Within r2SCAN+U, LiBaMnO3 (Cmcm, orthorhombic) is found to have an energy above hull of 18 meV/atom and a density of 5.36 g/cm³.